C on O's site with added H near the interface of amorphous Al2O3 on bixbyite In2O3(001), 2.5 Å into the bixbyite In2O3 from interface 1 / HSE (remark: one site in one model; shallow levels aren't counted; the passivant doesn't stay bonded at the defect; includes a wider rearrangement of the stack; its depth differs with its charge) / energetically favoured defect charge with the Fermi level at the VB edge of bixbyite-type In2O3 7 e / stable charge state with the Fermi level at the conduction band minimum of bixbyite In2O3 3 e